Relaxed structures from a DFT study of Fe on Al's site at the As core of the 30° Shockley partial in AlAs (F-43m)

They can include metastable forms and reference structures, such as a clean host or a free molecule. Learned potentials proposed many of the starting structures, and made any amorphous part.

The defect in the dipole's cell (Al287As288Fe, charge -2, net moment 3 μB), relaxed in r2SCAN:
576
Lattice="21.4726 -19.6914 0.9582 20.3661 19.6914 -0.876 0 0 16.0645" pbc="T T T"
As 12.512 9.416 -0.383
Al 14.848 10.227 -0.259
Al 28.771 10.252 -0.308
As 17.211 6.135 -0.213
As 24.186 6.133 -0.177
Al 19.532 6.947 -0.177
Al 26.497 6.952 -0.23
As 19.514 9.408 -0.188
As 26.468 9.407 -0.231
Al 21.834 10.225 -0.18
As 14.877 12.693 -0.229
Al 17.211 13.509 -0.152
Al 24.157 13.509 -0.17
Al 24.252 3.676 -0.122
As 21.84 12.684 -0.142
As 17.276 15.969 -0.061
As 24.188 15.965 -0.089
Al 15.146 0.387 0.031
Al 19.612 16.805 -0.036
As 12.911 -0.461 0.094
Al 26.906 -2.861 0.22
Al 12.994 -2.879 0.295
As 31.692 -3.596 0.368
Al 10.74 -6.248 0.472
Al 31.671 -6.082 0.47
As 10.749 -3.845 0.487
As 8.405 -7.004 0.603
Al 6.131 -2.878 0.731
Al 34.047 -2.82 0.827
As 6.18 -0.417 0.909
Al 3.941 0.432 0.969
As 41.274 -0.423 1.072
Al 38.978 0.41 1.134
As 34.21 -0.375 1.228
As 4.239 2.884 1.211
Al 6.612 3.67 1.275
As 6.658 6.141 1.373
Al 34.544 3.751 1.478
As 34.586 6.199 1.514
Al 9.009 6.923 1.536
As 11.427 2.793 1.643
As 32.236 3.022 1.635
Al 11.346 10.262 1.601
As 13.7 6.127 1.695
Al 29.954 7.014 1.659
As 29.939 9.456 1.68
Al 13.739 3.654 1.76
Al 27.721 3.685 1.827
As 20.704 6.131 1.838
As 27.663 6.145 1.771
Al 16.027 6.944 1.78
Al 23.02 6.948 1.831
As 16.02 9.41 1.762
As 22.993 9.405 1.824
Al 18.347 10.225 1.818
Al 25.308 10.223 1.786
As 25.302 12.676 1.822
As 9.532 -0.595 1.906
As 30.08 -0.428 1.917
As 18.449 2.859 1.879
As 25.419 2.86 1.89
Al 20.763 3.673 1.896
As 18.366 12.687 1.857
Al 20.69 13.51 1.876
Al 23.068 16.807 1.942
As 23.255 -0.421 2.032
Al 11.726 0.353 2.045
Al 18.591 0.403 2.043
Al 25.558 0.403 2
As 20.744 15.97 1.965
As 16.297 -0.416 2.08
As 18.758 -16.818 2.211
Al 21.076 -15.988 2.173
As 21.145 -13.527 2.248
Al 21.137 -6.148 2.247
As 21.078 -3.692 2.175
Al 16.421 -2.868 2.206
Al 23.393 -2.876 2.178
Al 16.528 -12.688 2.309
Al 23.472 -12.71 2.255
As 16.532 -10.234 2.332
As 23.493 -10.247 2.281
Al 18.845 -9.419 2.285
Al 25.822 -9.434 2.323
As 18.822 -6.964 2.265
As 25.813 -6.971 2.293
As 14.133 -3.714 2.309
As 28.097 -3.688 2.268
Al 30.42 -2.83 2.304
Al 32.212 0.67 2.302
Al 14.179 -6.16 2.353
Al 28.141 -6.148 2.362
Al 9.56 -2.941 2.447
As 30.496 -10.281 2.461
Al 11.893 -9.439 2.464
As 11.877 -6.997 2.493
As 32.84 -6.946 2.51
Al 7.245 -6.192 2.625
Al 35.184 -6.16 2.726
As 7.258 -3.753 2.696
As 35.24 -3.698 2.816
Al 7.538 0.388 2.847
Al 37.595 -2.886 2.913
As 2.838 -0.419 2.984
Al 0.553 0.418 3.039
As 37.816 -0.431 3.119
Al 35.516 0.373 3.218
As 7.804 2.829 3.287
As 35.664 2.855 3.446
Al 33.432 7 3.542
Al 10.184 3.574 3.579
As 10.179 6.069 3.58
As 12.511 9.413 3.634
Al 31.142 3.827 3.676
As 31.102 6.259 3.664
Al 12.507 6.93 3.68
Al 28.781 10.251 3.705
As 14.937 2.847 3.815
As 28.887 2.861 3.824
As 17.207 6.128 3.804
As 24.19 6.136 3.837
Al 19.531 6.944 3.84
Al 26.501 6.961 3.783
As 19.514 9.406 3.828
As 26.472 9.416 3.783
Al 14.845 10.229 3.758
Al 21.835 10.226 3.836
As 14.868 12.698 3.789
Al 24.166 13.512 3.845
As 21.945 2.857 3.912
Al 17.262 3.665 3.87
Al 24.251 3.678 3.89
As 21.847 12.687 3.874
Al 17.202 13.509 3.867
As 24.214 15.974 3.927
As 19.795 -0.42 4.043
As 26.689 -0.42 4.041
Al 22.089 0.402 4.028
Al 28.992 0.383 3.961
As 17.259 15.97 3.964
Al 19.592 16.804 3.984
Al 15.08 0.392 4.064
As 22.221 -16.81 4.175
Al 17.6 -15.995 4.232
Al 24.558 -15.986 4.181
As 17.607 -3.697 4.207
As 24.575 -3.697 4.208
Al 19.909 -2.874 4.175
Al 26.896 -2.868 4.242
As 12.76 -0.436 4.18
As 17.67 -13.53 4.301
As 24.629 -13.523 4.267
Al 19.986 -12.707 4.263
Al 26.968 -12.714 4.327
As 20.003 -10.245 4.29
As 26.997 -10.244 4.345
Al 22.324 -9.428 4.285
As 15.356 -6.98 4.343
As 22.307 -6.968 4.263
Al 17.66 -6.15 4.276
Al 24.631 -6.155 4.287
Al 12.956 -2.883 4.305
As 13.069 -10.252 4.441
Al 15.376 -9.428 4.354
Al 29.334 -9.428 4.444
As 29.345 -6.947 4.394
As 31.705 -3.588 4.38
Al 10.7 -6.151 4.5
Al 31.675 -6.079 4.483
As 10.653 -3.684 4.519
As 8.399 -6.994 4.618
Al 6.173 -2.893 4.74
Al 34.084 -2.851 4.829
As 6.38 -0.428 4.88
Al 32.28 0.669 4.891
Al 4.07 0.415 4.971
As 41.211 -0.423 5.102
Al 38.918 0.412 5.17
As 4.258 2.876 5.223
As 34.418 -0.442 5.262
Al 6.617 3.676 5.282
As 6.661 6.145 5.383
Al 34.567 3.754 5.478
As 34.594 6.201 5.53
Al 9.008 6.929 5.552
Al 11.346 10.264 5.617
As 11.389 2.782 5.689
As 32.278 2.999 5.655
As 13.69 6.113 5.718
Al 29.95 7.02 5.69
As 29.938 9.46 5.702
Al 13.732 3.639 5.794
Al 27.712 3.688 5.816
As 27.658 6.148 5.784
Al 16.023 6.937 5.798
Al 23.024 6.947 5.845
As 16.017 9.403 5.776
As 22.993 9.404 5.839
Al 18.346 10.221 5.833
Al 25.308 10.219 5.803
As 25.298 12.671 5.842
As 18.462 2.859 5.895
As 25.411 2.86 5.903
Al 20.775 3.674 5.912
As 20.708 6.132 5.853
As 18.366 12.683 5.87
Al 20.691 13.508 5.889
Al 23.066 16.81 5.949
As 16.336 -0.425 6.043
As 30.274 -0.362 5.96
Al 18.624 0.404 6.03
Al 25.529 0.403 6.03
As 20.744 15.969 5.972
As 23.236 -0.425 6.058
As 18.743 -16.816 6.229
Al 21.064 -15.986 6.191
As 21.079 -3.694 6.197
Al 16.44 -2.879 6.206
Al 23.392 -2.878 6.198
Al 11.655 0.372 6.241
As 21.139 -13.524 6.265
Al 16.535 -12.688 6.325
Al 23.465 -12.702 6.273
As 23.493 -10.239 6.298
Al 18.848 -9.421 6.304
Al 25.823 -9.425 6.341
As 18.824 -6.965 6.287
As 25.82 -6.96 6.31
Al 21.138 -6.15 6.267
As 14.148 -3.72 6.288
As 28.122 -3.665 6.28
Al 30.45 -2.793 6.316
As 16.536 -10.236 6.354
Al 14.19 -6.171 6.353
Al 28.15 -6.131 6.376
As 30.496 -10.278 6.475
Al 11.899 -9.457 6.455
As 11.89 -7.018 6.453
As 32.836 -6.945 6.526
Al 7.243 -6.21 6.649
Al 9.549 -3.011 6.637
As 7.236 -3.768 6.738
Al 35.179 -6.159 6.752
As 35.226 -3.696 6.858
Al 37.578 -2.879 6.94
As 2.853 -0.414 6.947
Al 0.563 0.42 7.017
Al 7.363 0.43 6.991
As 37.763 -0.42 7.177
As 9.542 -0.607 7.26
Al 35.464 0.435 7.305
As 7.779 2.857 7.313
As 35.662 2.893 7.475
Al 10.176 3.595 7.634
As 10.171 6.085 7.598
Al 33.429 7.001 7.557
As 12.511 9.417 7.649
Al 31.12 3.762 7.668
As 31.112 6.211 7.671
Al 12.505 6.936 7.702
Al 28.773 10.243 7.724
As 14.964 2.855 7.832
As 28.852 2.885 7.83
As 17.215 6.139 7.82
Al 26.499 6.95 7.802
As 19.514 9.409 7.844
As 26.468 9.406 7.801
Al 14.848 10.226 7.774
As 14.876 12.692 7.802
Al 29.026 0.436 7.913
As 21.947 2.857 7.933
Al 17.28 3.68 7.885
Al 24.255 3.677 7.91
As 24.187 6.134 7.855
Al 19.538 6.95 7.856
Al 21.835 10.225 7.852
As 21.838 12.684 7.891
Al 17.209 13.508 7.88
Al 24.155 13.504 7.863
As 24.177 15.962 7.943
As 26.726 -0.411 8.03
As 17.273 15.968 7.972
Al 19.606 16.805 7.998
As 12.991 -0.46 8.13
As 19.774 -0.417 8.067
Al 15.236 0.407 8.056
Al 22.074 0.4 8.053
As 22.223 -16.81 8.184
Al 24.56 -15.985 8.192
As 17.598 -3.694 8.227
As 24.584 -3.69 8.224
Al 19.903 -2.872 8.192
Al 17.606 -15.988 8.258
As 17.672 -13.525 8.322
As 24.628 -13.523 8.277
Al 19.987 -12.703 8.283
Al 26.968 -12.719 8.344
As 20.006 -10.243 8.309
Al 22.326 -9.425 8.305
As 22.312 -6.965 8.281
Al 17.654 -6.149 8.294
Al 24.636 -6.15 8.304
Al 13.022 -2.92 8.314
Al 26.906 -2.861 8.252
As 26.996 -10.248 8.36
Al 15.368 -9.426 8.37
As 15.346 -6.974 8.361
As 29.34 -6.946 8.409
As 31.691 -3.595 8.4
As 13.055 -10.241 8.461
Al 29.33 -9.424 8.458
Al 10.752 -6.3 8.503
Al 31.67 -6.081 8.501
As 10.782 -3.892 8.513
As 8.407 -7.01 8.635
Al 6.116 -2.894 8.763
Al 34.046 -2.819 8.859
As 6.16 -0.425 8.927
Al 3.92 0.441 9.009
As 41.264 -0.423 9.107
Al 38.97 0.411 9.167
As 4.236 2.889 9.244
As 34.21 -0.375 9.26
Al 6.607 3.677 9.322
As 6.655 6.146 9.406
Al 34.544 3.75 9.512
As 34.586 6.198 9.549
Al 9.001 6.945 9.572
Al 11.346 10.268 9.634
As 11.437 2.815 9.689
As 32.236 3.022 9.668
As 13.705 6.137 9.732
Al 29.955 7.012 9.692
As 29.941 9.455 9.714
As 9.616 -0.609 9.81
Al 13.758 3.669 9.81
As 27.663 6.145 9.804
Al 16.034 6.95 9.817
As 16.022 9.414 9.794
Al 25.311 10.225 9.819
As 18.461 2.863 9.915
As 25.419 2.86 9.924
Al 20.773 3.677 9.929
Al 27.722 3.685 9.86
As 20.709 6.135 9.871
Al 23.025 6.951 9.863
As 22.996 9.408 9.856
Al 18.349 10.228 9.851
As 18.366 12.689 9.889
As 25.306 12.679 9.854
Al 20.69 13.51 9.909
As 30.079 -0.428 9.95
Al 25.559 0.403 10.034
As 20.741 15.97 9.997
Al 23.063 16.806 9.978
As 16.333 -0.415 10.107
As 23.255 -0.42 10.068
Al 11.825 0.391 10.091
Al 18.619 0.408 10.07
As 18.756 -16.817 10.244
Al 21.073 -15.986 10.207
As 21.08 -3.691 10.211
Al 16.438 -2.87 10.234
Al 23.395 -2.875 10.213
As 21.143 -13.525 10.282
Al 16.528 -12.689 10.343
Al 23.469 -12.707 10.291
As 23.492 -10.245 10.315
Al 18.846 -9.419 10.32
As 18.824 -6.964 10.302
As 25.812 -6.97 10.327
Al 21.138 -6.147 10.282
As 14.147 -3.712 10.338
As 28.097 -3.687 10.301
Al 30.42 -2.829 10.337
Al 32.211 0.67 10.336
As 16.533 -10.235 10.369
Al 25.821 -9.432 10.359
Al 14.187 -6.162 10.38
Al 28.14 -6.146 10.395
As 30.493 -10.266 10.488
Al 11.9 -9.452 10.498
As 11.891 -7.013 10.527
As 32.839 -6.942 10.541
Al 9.585 -3.008 10.453
Al 7.251 -6.194 10.659
As 7.264 -3.748 10.72
Al 35.184 -6.158 10.758
As 35.239 -3.696 10.848
Al 7.523 0.408 10.823
Al 37.594 -2.886 10.946
As 2.828 -0.421 11.016
Al 0.544 0.42 11.071
As 37.813 -0.431 11.154
Al 35.514 0.373 11.252
As 7.832 2.83 11.306
As 35.663 2.856 11.48
As 10.177 6.101 11.596
Al 33.432 7.002 11.578
Al 10.217 3.613 11.655
Al 31.142 3.828 11.709
As 31.102 6.26 11.698
Al 12.51 6.943 11.719
As 12.514 9.424 11.665
Al 28.782 10.257 11.737
As 17.214 6.136 11.838
Al 26.502 6.963 11.816
As 26.474 9.418 11.816
Al 14.848 10.236 11.792
As 14.87 12.703 11.821
As 14.948 2.86 11.852
As 21.946 2.859 11.948
As 28.887 2.861 11.857
Al 17.265 3.674 11.904
Al 24.252 3.679 11.924
As 24.192 6.137 11.87
Al 19.536 6.949 11.873
As 19.518 9.41 11.86
Al 21.838 10.229 11.868
As 21.85 12.69 11.905
Al 17.205 13.512 11.9
Al 24.169 13.515 11.879
Al 28.991 0.384 11.995
As 17.26 15.972 11.997
As 24.221 15.976 11.954
Al 19.594 16.804 12.018
As 19.79 -0.416 12.085
As 26.688 -0.42 12.076
Al 15.088 0.398 12.072
Al 22.086 0.403 12.065
As 22.22 -16.809 12.208
Al 24.557 -15.986 12.22
As 17.603 -3.692 12.246
As 24.575 -3.696 12.244
Al 19.906 -2.871 12.209
As 12.8 -0.403 12.189
Al 17.599 -15.994 12.267
As 17.669 -13.529 12.336
As 24.63 -13.523 12.3
Al 19.985 -12.706 12.298
As 20.002 -10.244 12.325
Al 22.323 -9.426 12.32
As 22.307 -6.967 12.299
Al 24.631 -6.154 12.322
Al 17.658 -6.145 12.31
Al 26.896 -2.868 12.277
Al 12.962 -2.838 12.322
Al 26.97 -12.716 12.367
As 26.998 -10.245 12.378
Al 15.375 -9.421 12.388
As 15.353 -6.972 12.379
As 29.345 -6.945 12.427
As 31.705 -3.587 12.412
As 13.069 -10.249 12.481
Al 29.334 -9.425 12.48
Al 10.707 -6.141 12.519
Al 31.675 -6.077 12.517
As 10.669 -3.678 12.535
As 8.405 -6.987 12.651
Al 6.182 -2.885 12.777
Al 34.084 -2.85 12.862
As 6.405 -0.423 12.881
Al 32.28 0.669 12.924
Al 4.088 0.411 12.985
As 41.211 -0.422 13.136
Al 38.918 0.412 13.204
As 34.418 -0.442 13.295
As 4.266 2.872 13.251
Al 6.632 3.653 13.322
As 6.67 6.13 13.411
Al 34.567 3.756 13.512
As 34.594 6.203 13.566
Al 9.015 6.927 13.589
As 11.4 2.773 13.666
As 32.278 3 13.688
As 13.702 6.129 13.746
Al 29.949 7.025 13.722
As 29.937 9.465 13.735
Al 11.347 10.266 13.651
Al 13.69 3.649 13.814
Al 27.712 3.69 13.849
As 27.659 6.15 13.817
Al 16.026 6.948 13.83
As 16.023 9.413 13.808
Al 25.308 10.221 13.836
As 18.456 2.861 13.93
As 25.411 2.861 13.937
Al 20.768 3.673 13.946
As 20.707 6.132 13.887
Al 23.023 6.947 13.878
As 22.993 9.404 13.872
Al 18.35 10.227 13.866
As 18.371 12.688 13.902
As 25.299 12.672 13.875
Al 20.695 13.512 13.921
As 30.274 -0.362 13.993
As 20.752 15.972 14.004
Al 23.076 16.811 13.981
As 16.308 -0.414 14.085
As 23.231 -0.424 14.095
Al 18.598 0.404 14.069
Al 25.525 0.403 14.064
Al 21.065 -15.987 14.225
As 21.074 -3.691 14.232
Al 16.416 -2.865 14.239
Al 23.388 -2.877 14.232
Fe 11.629 0.363 14.205
As 18.743 -16.816 14.261
As 21.141 -13.524 14.298
Al 23.467 -12.702 14.307
As 23.494 -10.24 14.331
Al 18.845 -9.416 14.338
As 18.82 -6.961 14.322
As 25.821 -6.961 14.343
Al 21.135 -6.147 14.301
As 14.125 -3.699 14.322
As 28.122 -3.666 14.313
Al 30.45 -2.793 14.349
Al 16.533 -12.684 14.359
As 16.533 -10.231 14.388
Al 25.825 -9.426 14.375
Al 14.179 -6.145 14.383
Al 28.151 -6.132 14.411
As 30.497 -10.278 14.508
Al 11.894 -9.438 14.489
As 11.881 -6.997 14.489
As 32.837 -6.943 14.559
Al 9.546 -2.939 14.641
Al 7.242 -6.197 14.683
Al 35.18 -6.157 14.785
As 7.245 -3.762 14.769
As 35.227 -3.695 14.89
Al 37.58 -2.879 14.974
As 9.607 -0.552 14.967
As 2.868 -0.414 14.968
Al 0.576 0.418 15.045
Al 7.428 0.392 15.029
As 37.765 -0.42 15.211
Al 35.466 0.435 15.339
As 7.789 2.838 15.347
As 35.663 2.893 15.507
Al 10.197 3.56 15.609
As 10.175 6.067 15.628
Al 33.427 7.009 15.59
Al 31.12 3.764 15.7
As 31.111 6.214 15.703
Al 12.502 6.932 15.725
As 14.941 2.847 15.85
Al 29.026 0.436 15.945
As 28.853 2.886 15.862
Al 17.252 3.672 15.914
As 21.943 2.856 15.966
As 19.757 -0.416 16.104
As 26.726 -0.411 16.062
Al 22.061 0.399 16.087
As 22.228 -16.811 16.215
Al 24.567 -15.99 16.222
Al 19.89 -2.87 16.226
Al 17.607 -15.987 16.29
As 24.634 -13.526 16.307
Al 19.987 -12.703 16.315
As 20.006 -10.243 16.34
Al 22.326 -9.425 16.336
As 22.312 -6.966 16.313
Al 17.645 -6.141 16.327
Al 24.635 -6.15 16.335
As 17.583 -3.687 16.259
As 24.583 -3.691 16.255
As 17.672 -13.525 16.353
Al 26.976 -12.727 16.371
As 26.999 -10.254 16.391
Al 15.363 -9.415 16.402
As 15.335 -6.963 16.392
As 29.342 -6.951 16.444
As 13.05 -10.231 16.494
Al 29.334 -9.431 16.493
